Compound  Space group  Case  Theory  Remark  γ_surf [J m-2]
(11-20)-oriented HfTiAsP surface  No. 164  5.4 Å film  DFT-r2SCAN  -  1.7
(1 1 0)-oriented pyrite-type GeN2 surface  -  6.6 Å film  TPSS  doubtful: it includes the strain energy of another functional's geometry  2.3
(0 1 0)-oriented CaAgGe2 surface  No. 11  8.5 Å film  HISS  doubtful: it includes the strain energy of another functional's geometry  0.8
(0001)-oriented Pt4B surface  No. 166  15.8 Å film  MACE-MPA-0 (machine-learned potential)  -  1.2
(1 1 0)-oriented Ca3Y surface  No. 129  8.0 Å film  SevenNet-l3i5 (machine-learned potential)  -  0.3
(1 1 0)-oriented In2Ti2O7 surface  No. 12  10.4 Å film  DFT-HSE06  -  0.9
MgPb4S2Se3  R3m  (11-20) surface, 6.2 Å film  PET-OMat-S (machine-learned potential)  doubtful: the cells may differ in a second way, such as a distortion that only some of them made, so their differences needn't come from the stated change  0.4
(1 1 0)-oriented Ir8Pd surface  No. 139  11.5 Å film  PET-MAD-S 1.6 (machine-learned potential)  -  3.2
(1 0 0)-oriented Al5As3Sb2 surface  No. 44  8.3 Å film  PET-MAD-S 1.6 (machine-learned potential)  -  0.7
(0 0 1)-oriented Mg5Rh6Cu surface  No. 71  13.0 Å film  WC  doubtful: it includes the strain energy of another functional's geometry  1.8
(10-10)-oriented Au2Cu surface  No. 189  13.0 Å film  PET-OMat-S (machine-learned potential)  -  0.9
LaO2  Immm  (100) surface, 11.1 Å film  DFT-r2SCAN  -  1.2